Computed values

According to optB88-vdW, Ba3Sr5Sn16 (space group Pm) (remark: doubtful: it includes the strain energy of another functional's geometry) has an energy of mixing from BaSn2 and SrSn2 in the Pnma structure of 23.72 meV/atom.